Task: estimate the r2SCAN molecular dynamics result for one impact of a neutral 25 eV Ar atom on rearranged form of bare β-Si3N4(0001) (incident along the normal, aimed at a point 0.1 Å from the highest atom, which is N, on a line that passes 0.10 Å from N at the top and 1.47 Å from Si 0.6 Å below the top, slab at 0 K) (remark: one trajectory, not a mean).
Answer: final KE of the retained atoms (t = 534 fs) 3.43 eV, increase in potential energy at the end of the 534 fs run 3.71 eV and energy dissipated by the damping representing the surrounding solid by the end of the 534 fs run 16.89 eV

Q: What does r2SCAN molecular dynamics give for one impact of a neutral 35 eV Ar atom on substrate-free single-layer h-BN (incident along the normal, on a line that passes 0.71 Å from B at the top and 0.73 Å from N at the top, slab at 0 K) (remark: one trajectory, not a mean)?
A: The final KE of the retained atoms (t = 277 fs) is 15.03 eV, the increase in potential energy at the end of the 277 fs run is 11.55 eV and the energy dissipated by the damping representing the surrounding solid by the end of the 277 fs run is 7.85 eV.

Q: What does r2SCAN molecular dynamics give for one impact of a neutral 25 eV Kr atom on monolayer WSe2 (incident along the normal, aimed at a point 0.1 Å from the highest W atom, on a line that passes 1.84 Å from Se at the top and 1.87 Å from Se at the top, slab at 0 K) (remark: one trajectory, not a mean)?
A: The final KE of the retained atoms (t = 702 fs) is 7.32 eV, the increase in potential energy at the end of the 702 fs run is 9.63 eV and the energy dissipated by the damping representing the surrounding solid by the end of the 702 fs run is 3.97 eV.

Task: estimate the r2SCAN molecular dynamics result for one impact of a neutral 25 eV Ar atom on α-quartz SiO2(0001) (9.7 geminal silanols per nm²) with 9.7 OH per nm² replaced by Cl (polar angle 0°, aim 0.1 Å from highest Si, trajectory clearing Cl at 1.5 Å above the top by 1.31 Å and Si at the top by 0.10 Å, T_slab = 0 K) (remark: one trajectory, not a mean).
Answer: final KE of the retained atoms (t = 535 fs) 4.08 eV, increase in potential energy at the end of the 535 fs run 4.79 eV and energy dissipated by the damping representing the surrounding solid by the end of the 535 fs run 13.47 eV

Q: What does r2SCAN molecular dynamics give for one impact of a neutral 75 eV Ar atom on initially bare Si(100), with buckled dimers (p(2×2)), after adding 13.5 F per nm² (incident along the normal, aimed at a point 0.1 Å from the middle of the widest gap between the top atoms, on a line that passes 1.44 Å from F 0.5 Å below the top and 0.89 Å from Si 3.5 Å below the top, slab at 0 K) (remark: the slab is thin for this impact; one trajectory, not a mean)?
A: The final KE of the retained atoms (t = 544 fs) is 3.50 eV, the increase in potential energy at the end of the 544 fs run is 14.14 eV and the energy dissipated by the damping representing the surrounding solid by the end of the 544 fs run is 56.28 eV.

Task: estimate the r2SCAN molecular dynamics result for one impact of a neutral 5 eV H atom on clean W(110) surface (incidence along the surface normal, lateral distance 0.87 Å to an W atom at the top and 0.84 Å to an W atom 2.1 Å below the top, slab temperature 0 K) (remark: the error in the total energy is over a tenth of the energy lost; one trajectory, not a mean; leaves out the loss to the electrons, which may be larger).
Answer: final KE of the retained atoms (t = 100 fs) 0.04 eV, increase in potential energy at the end of the 100 fs run 0.08 eV and energy dissipated by the damping representing the surrounding solid by the end of the 100 fs run 0.00 eV

Q: What does r2SCAN molecular dynamics give for one impact of a neutral 50 eV Ar atom on bare Ge(100) p(2x2) slab with tilted dimers (θ = 0°, impact point 0.1 Å from the centre of the largest gap among the topmost atoms, trajectory 1.88 Å from Ge 1.6 Å beneath the top and 0.26 Å from Ge 3.0 Å beneath the top, T = 0 K) (remark: one trajectory, not a mean)?
A: The final KE of the retained atoms (t = 657 fs) is 4.39 eV, the increase in potential energy at the end of the 657 fs run is 4.70 eV and the energy dissipated by the damping representing the surrounding solid by the end of the 657 fs run is 35.58 eV.

Q: What does r2SCAN molecular dynamics give for one impact of a neutral 5 eV H atom on pristine Si0.5Ge0.5(100) in the p(2×2) asymmetric-dimer configuration (incident along the normal, aimed at a point 0.1 Å from the highest Si atom, on a line that passes 0.10 Å from Si 0.9 Å below the top and 1.97 Å from Ge 3.1 Å below the top, slab at 0 K) (remark: one trajectory, not a mean)?
A: The final KE of the retained atoms (t = 75 fs) is 0.13 eV, the increase in potential energy at the end of the 75 fs run is 0.32 eV and the energy dissipated by the damping representing the surrounding solid by the end of the 75 fs run is 0.00 eV.

Task: estimate the r2SCAN molecular dynamics result for one impact of a neutral 35 eV Ar atom on amorphous Al2O3 bearing F, in a rearranged configuration (polar angle 0°, aim 0.1 Å from highest Al, trajectory clearing F at 1.3 Å above the top by 0.84 Å and Al at the top by 0.10 Å, T_slab = 0 K) (remark: one trajectory, not a mean; a learned potential made the glass).
Answer: final KE of the retained atoms (t = 282 fs) 10.21 eV, increase in potential energy at the end of the 282 fs run 12.86 eV and energy dissipated by the damping representing the surrounding solid by the end of the 282 fs run 10.76 eV